Computed values

CdHg3O4 (Pm)
functional: rVV10
computed energy band gap: 0.45 eV

PbSrF6 (R-3, no. 148)
functional: SG4
computed energy band gap: 3.81 eV

AuNiIrBa (R3m, no. 160)
functional: DFT-PBEsol
resistivity ρ at 300 K: 21.5 μΩ-cm

Al3InN2P2 (P3m1, no. 156)
functional: DFT-HSE06
computed energy band gap: 0.39 eV

NiCu3Ag2 (P-3m1)
functional: optB88-vdW
mean atomic volume: 13.9 Å^3/atom

Ag4Sr3BaSb4 (C2/m, no. 12)
functional: DFT-PBEsol
GH: 29.58 GPa
VRH-averaged elastic modulus E: 73.49 GPa
Poisson's ratio (Voigt–Reuss–Hill average): 0.242
polycrystalline longitudinal elastic wave velocity vl: 3.664 km/s
transverse wave speed cT in a polycrystalline solid: 2.137 km/s
θD from elastic constants: 231.9 K

Ga4BP4Sb (R3m, no. 160)
functional: HSE12s
computed energy band gap: 0.00 eV

TiPd5Zn (P4/mmm)
functional: DFT-PBEsol
remark: without LO-TO splitting
highest-frequency Γ mode without LO–TO splitting: 251 cm^-1

GaRhVTi (F-43m, no. 216)
functional: DFT-r2SCAN
unit cell dimension a: 6.132 Å
mass per unit volume: 7.819 g/cm^3
mean nearest-neighbour (NN) spacing: 2.655 Å
mean nearest-neighbour (NN) distance of vanadium for a coordination number of 8: 2.655 Å

AgCuMgSiSe4 (I-4, no. 82)
functional: r2SCAN+SOC
me*: 0.16 m0

CuNaS (P-6m2, no. 187)
functional: PET-OMat-S (machine-learned potential)
formation energy per atom: -0.66 eV per atom

SnHgPbMgTe4 (P2/m, no. 10)
functional: PET-MAD-S 1.6 (machine-learned potential)
GH: 16.75 GPa
VRH-averaged elastic modulus E: 44.51 GPa
Poisson's ratio (Voigt–Reuss–Hill average): 0.329
polycrystalline longitudinal elastic wave velocity vl: 3.026 km/s
transverse wave speed cT in a polycrystalline solid: 1.528 km/s
θD from elastic constants: 162.9 K